First-principles data

AM05 predicts that In substituting for Nb in Nb4N5 (space group #87) (substitution level 1/16) has a DOS near EF (about ±0.4 eV) of 0.225 states/eV per atom.

OFR2 predicts that a neutral Ru monovacancy (site 2 of 2) in Ti5Ru4Zn (space group #123) (cell size N_atoms = 40) has a DOS near EF (about ±0.4 eV) of 0.473 states/eV per atom.

r²SCAN gives Pb substituting for Al in Al2C (space group P63/mmc) (1 in 36) a DOS near EF (about ±0.4 eV) of 0.113 states/eV per atom.

r2SCAN+SOC gives Pb substituting for Ti in TiPdTe4 (space group #164) (substitution level 1/4) a DOS near EF (about ±0.4 eV) of 0.394 states/eV per atom.

r²SCAN predicts that TaW2MoP4 (space group #187) has a DOS near EF (about ±0.4 eV) of 0.385 states/eV per atom.

HSE12 gives neutral interstitial Ti in Ti7Co3 (space group #186) (cell size N_atoms = 40) a DOS near EF (about ±0.4 eV) of 0.606 states/eV per atom.

optB88-vdW predicts that neutral Sn on the Ge site in Ru2GeSn (space group #123) (cell size N_atoms = 32) has a DOS near EF (about ±0.4 eV) of 0.334 states/eV per atom.

revTPSS predicts that Ir8NbSn15 (space group #216) has a DOS near EF (about ±0.4 eV) of 0.399 states/eV per atom.

r²SCAN gives PdPS (space group #198) a DOS near EF (about ±0.4 eV) of 0.437 states/eV per atom.

PBEsol+SOC gives UOs2Si2 (space group #69) a DOS near EF (about ±0.4 eV) of 1.113 states/eV per atom, a largest local magnetic moment (spin contribution) of 0.851 Bohr magnetons and a largest single-atom μ_orb (magnitude) of 1.299 Bohr magnetons.

PBEsol gives a neutral Nb monovacancy (site 5 of 5) in TaNb14Sb (space group #123) (cell size N_atoms = 32) a DOS near EF (about ±0.4 eV) of 1.131 states/eV per atom.

r2SCAN+D3(BJ)-ATM+SOC gives a neutral Si monovacancy (site 3 of 3) in NbSi7C8 (space group #115) (cell size N_atoms = 64) a DOS near EF (about ±0.4 eV) of 0.079 states/eV per atom.

PBEsol predicts that a neutral Sc monovacancy in ScRuPb2O6 (space group #14) (cell size N_atoms = 40) (remark: not the ground state) has a DOS near EF (about ±0.4 eV) of 0.421 states/eV per atom, a spin polarization near the Fermi level of 17.41 %, a total spin moment ms of the cell of 6.166 Bohr magnetons and a largest local magnetic moment (spin contribution) of 0.909 Bohr magnetons.

PBEsol gives Ga substituting for In in Nb3In (space group #123) (substitution level 1/8) a DOS near EF (about ±0.4 eV) of 0.659 states/eV per atom.

r2SCAN+SOC gives a neutral Pt-on-Ge antisite in Pt4GeSi (space group P4/mmm) (24-atom cell) a DOS near EF (about ±0.4 eV) of 0.373 states/eV per atom.

r2SCAN+rVV10 predicts that Cu substituting for Rh in La2RhZn3 (space group #25) (substitution level 1/4) has a DOS near EF (about ±0.4 eV) of 0.714 states/eV per atom.